Compound	Space group	Case	Theory	Calculated gap between the highest occupied and lowest unoccupied levels [eV]	net spin magnetization integrated over the cell [Bohr magnetons]	Largest single-site spin moment (m_max) [Bohr magnetons]
TaVO₅	Pnma	Cr substituting for vanadium, 1/4 substitution	PBE0-1/3	3.693	1	0.969